First-principles data

At the HSE06 on r2SCAN geometries level, La-doped ZnO (P63mc, 2.78% of Zn sites substituted, 1.2×10²¹ cm⁻³) (periodic array of neutral dopants, at the undoped r2SCAN lattice, no spin-orbit coupling) (remark: this method missed its lab check) shows a Fermi energy EF above the valence-band maximum (VBM) of 3.634 eV, an increase in the optical gap ΔEg,opt of 1.265 eV, an electron conductivity effective mass of 0.440 m0 and a bare plasma frequency ωp of 1.92 eV. According to HSE06 on r2SCAN geometries, bulk InP (F-43m) in which Si substitutes for 6.25% of the In (N_Si = 1.2×10²¹ cm⁻³) (periodic array of neutral dopants, at the undoped r2SCAN+rVV10 lattice, no spin-orbit coupling) (remark: this method missed its lab check; the sampled k-points may miss some valleys) has a Fermi energy EF above the valence-band maximum (VBM) of 2.291 eV, an increase in the optical gap ΔEg,opt of 1.034 eV, an electron conductivity effective mass of 0.304 m0 and a bare plasma frequency ωp of 2.36 eV. At the HSE06 on r2SCAN geometries level, SnO2 (P42/mnm) heavily doped with F to 1.1×10²¹ cm⁻³ (2.08% substitution of O) (periodic array of neutral dopants, at the undoped r2SCAN lattice, no spin-orbit coupling) (remark: this method missed its lab check) shows a Fermi energy EF above the valence-band maximum (VBM) of 3.999 eV, an increase in the optical gap ΔEg,opt of 1.364 eV, an electron conductivity effective mass of 0.382 m0 and a bare plasma frequency ωp of 2.04 eV. At the TASK on r2SCAN geometries level, SnO2 (P42/mnm) heavily doped with P to 1.7×10²¹ cm⁻³ (6.25% substitution of Sn) (periodic array of neutral dopants, at the undoped r2SCAN lattice, no spin-orbit coupling) (remark: the same calculation in HSE06 missed its lab check; the Fermi level is uncertain) shows a Fermi energy EF above the valence-band maximum (VBM) of 3.660 eV and an increase in the optical gap ΔEg,opt of 1.244 eV. According to LAK on r2SCAN geometries, Si3Ge (P-4m2) with a substitutional Sb concentration of 2.5×10²⁰/cm³ (2.08% of Ge lattice sites) (ordered alloy, periodic array of neutral dopants, at the undoped r2SCAN lattice, no spin-orbit coupling) (remark: the same calculation in HSE06 missed its lab check; the sampled k-points may miss some valleys) has a Fermi energy EF above the valence-band maximum (VBM) of 1.121 eV, an electron conductivity effective mass of 0.448 m0 and a bare plasma frequency ωp of 0.879 eV. According to r2SCAN, SnO2 (P42/mnm) heavily doped with W to 1.1×10²¹ cm⁻³ (4.17% substitution of Sn) (periodic array of neutral dopants, at the undoped r2SCAN lattice, no spin-orbit coupling) (remark: the same calculation in HSE06 missed its lab check; the band is ill-defined, so it's taken as rigid; dopant states pin the Fermi level, so the carrier count is an estimate) has a Fermi energy EF above the valence-band maximum (VBM) of 3.040 eV and an increase in the optical gap ΔEg,opt of 1.414 eV. According to HSE06 on r2SCAN geometries, Zr-doped ZnO (P63mc, 6.25% of Zn sites substituted, 2.6×10²¹ cm⁻³) (periodic array of neutral dopants, at the undoped r2SCAN lattice, no spin-orbit coupling) (remark: this method missed its lab check) has a Fermi energy EF above the valence-band maximum (VBM) of 4.476 eV, an increase in the optical gap ΔEg,opt of 2.323 eV, an electron conductivity effective mass of 0.661 m0 and a bare plasma frequency ωp of 3.32 eV. According to HSE06 on r2SCAN geometries, SnO2 (P42/mnm) heavily doped with Br to 1.1×10²¹ cm⁻³ (2.08% substitution of O) (periodic array of neutral dopants, at the undoped r2SCAN lattice, site symmetry m, no spin-orbit coupling) (remark: this method missed its lab check; another form is close in energy, and other methods may prefer it) has a Fermi energy EF above the valence-band maximum (VBM) of 4.075 eV, an increase in the optical gap ΔEg,opt of 1.440 eV, an electron conductivity effective mass of 0.378 m0 and a bare plasma frequency ωp of 2.05 eV. At the r2SCAN level, antimony-doped germanium (Fd-3m) with a substitutional dopant concentration of 2.0×10²⁰ cm⁻³ (0.463 at.%) (periodic array of neutral dopants, at the undoped r2SCAN lattice, no spin-orbit coupling, conduction band edge taken at L) (remark: the same calculation in HSE06 missed its lab check; the sampled k-points may miss some valleys) shows a Fermi energy EF above the valence-band maximum (VBM) of 0.655 eV, an increase in the optical gap ΔEg,opt of 0.296 eV, an electron conductivity effective mass of 0.136 m0 and a bare plasma frequency ωp of 1.43 eV. At the r2SCAN level, Ge (Fd-3m) with Sb on 3.12% of the Ge sites (1.4×10²¹ cm⁻³) (periodic array of neutral dopants, at the undoped r2SCAN lattice, no spin-orbit coupling, conduction band edge taken at L) (remark: the same calculation in HSE06 missed its lab check; the sampled k-points may miss some valleys) shows a Fermi energy EF above the valence-band maximum (VBM) of 0.961 eV, an increase in the optical gap ΔEg,opt of 0.622 eV, an electron conductivity effective mass of 0.203 m0 and a bare plasma frequency ωp of 3.05 eV. According to LAK on r2SCAN geometries, β-Ga2O3:W (C2/m, [W] = 9.5×10²⁰ cm⁻³, on 2.5% of Ga sites) (periodic array of neutral dopants, site beside 6 O, at the undoped r2SCAN lattice, no spin-orbit coupling) (remark: the same calculation in HSE06 missed its lab check; dopant states pin the Fermi level, so the carrier count is an estimate) has a Fermi energy EF above the valence-band maximum (VBM) of 3.477 eV and an increase in the optical gap ΔEg,opt of 0.231 eV. According to HSE06 on r2SCAN geometries, Ti-doped InGaZnO4 (R3m, 11.1% of Ga sites substituted, 1.4×10²¹ cm⁻³) (crystal with Ga and Zn in separate layers, periodic array of neutral dopants, at the undoped r2SCAN lattice, no spin-orbit coupling) (remark: this method missed its lab check) has a Fermi energy EF above the valence-band maximum (VBM) of 4.277 eV, an increase in the optical gap ΔEg,opt of 1.295 eV, an electron conductivity effective mass of 0.494 m0 and a bare plasma frequency ωp of 1.95 eV. At the LAK on r2SCAN geometries level, aluminum-doped P6₃mc ZnO with 1.39% substitution on the zinc sublattice (5.9×10²⁰ dopant atoms/cm³) (periodic array of neutral dopants, at the undoped r2SCAN lattice, no spin-orbit coupling) (remark: the same calculation in HSE06 missed its lab check) shows a Fermi energy EF above the valence-band maximum (VBM) of 2.296 eV, an increase in the optical gap ΔEg,opt of 0.922 eV, an electron conductivity effective mass of 0.399 m0 and a bare plasma frequency ωp of 1.42 eV. At the TASK on r2SCAN geometries level, β-Ga2O3:F (C2/m, [F] = 6.3×10²⁰ cm⁻³, on 1.11% of O sites) (periodic array of neutral dopants, site beside 3 Ga (1 of them tetrahedral), at the undoped r2SCAN lattice, site symmetry m, no spin-orbit coupling) (remark: the same calculation in HSE06 missed its lab check; another form is close in energy, and other methods may prefer it) shows a Fermi energy EF above the valence-band maximum (VBM) of 4.778 eV, an increase in the optical gap ΔEg,opt of 0.727 eV, an electron conductivity effective mass of 0.406 m0 and a bare plasma frequency ωp of 1.47 eV. At the r2SCAN level, 4H-SiC:Sb (P63mc, [Sb] = 1.3×10²¹ cm⁻³, 2.78% of Si sites) (periodic array of neutral dopants, site beside 4 C (quasi-cubic), at the undoped r2SCAN lattice, site symmetry 3m, no spin-orbit coupling) (remark: the same calculation in HSE06 missed its lab check; another form is close in energy, and other methods may prefer it) shows a Fermi energy EF above the valence-band maximum (VBM) of 2.928 eV, an electron conductivity effective mass of 0.446 m0 and a bare plasma frequency ωp of 2.04 eV. At the HSE06 on r2SCAN geometries level, the F-43m SiGe host with bismuth incorporated at 1.56% of the silicon lattice positions (3.7×10²⁰ cm⁻³) (ordered alloy, periodic array of neutral dopants, at the undoped r2SCAN lattice, no spin-orbit coupling) (remark: this method missed its lab check) shows a Fermi energy EF above the valence-band maximum (VBM) of 1.190 eV, an electron conductivity effective mass of 0.340 m0 and a bare plasma frequency ωp of 1.22 eV. At the HSE06 on r2SCAN geometries level, β-Ga2O3:F (C2/m, [F] = 9.5×10²⁰ cm⁻³, on 1.67% of O sites) (periodic array of neutral dopants, site beside 3 Ga (1 of them tetrahedral), at the undoped r2SCAN lattice, site symmetry m, no spin-orbit coupling) (remark: this method missed its lab check; another form is close in energy, and other methods may prefer it) shows a Fermi energy EF above the valence-band maximum (VBM) of 5.057 eV, an increase in the optical gap ΔEg,opt of 0.921 eV, an electron conductivity effective mass of 0.406 m0 and a bare plasma frequency ωp of 1.80 eV. At the r2SCAN level, SiGe (F-43m) with Bi on 1.56% of the Ge sites (3.7×10²⁰ cm⁻³) (ordered alloy, periodic array of neutral dopants, at the undoped r2SCAN lattice, no spin-orbit coupling) (remark: the same calculation in HSE06 missed its lab check) shows a Fermi energy EF above the valence-band maximum (VBM) of 0.875 eV, an electron conductivity effective mass of 0.329 m0 and a bare plasma frequency ωp of 1.24 eV. According to LAK on r2SCAN geometries, Si (Fd-3m) with Bi on 1.85% of the Si sites (9.2×10²⁰ cm⁻³) (periodic array of neutral dopants, at the undoped r2SCAN lattice, no spin-orbit coupling) (remark: the same calculation in HSE06 missed its lab check) has a Fermi energy EF above the valence-band maximum (VBM) of 1.311 eV, an electron conductivity effective mass of 0.387 m0 and a bare plasma frequency ωp of 1.81 eV. At the r2SCAN level, Fd-3m Si with [As_Si] = 1.5×10²¹ cm⁻³ (3.12% of lattice sites) (periodic array of neutral dopants, at the undoped r2SCAN lattice, no spin-orbit coupling) (remark: the same calculation in HSE06 missed its lab check) shows a Fermi energy EF above the valence-band maximum (VBM) of 1.115 eV, an electron conductivity effective mass of 0.374 m0 and a bare plasma frequency ωp of 2.39 eV. At the LAK on r2SCAN geometries level, arsenic-doped silicon (Fd-3m) with a substitutional dopant concentration of 3.9×10²⁰ cm⁻³ (0.781 at.%) (periodic array of neutral dopants, at the undoped r2SCAN lattice, no spin-orbit coupling) (remark: the same calculation in HSE06 missed its lab check) shows a Fermi energy EF above the valence-band maximum (VBM) of 1.269 eV, an electron conductivity effective mass of 0.350 m0 and a bare plasma frequency ωp of 1.24 eV.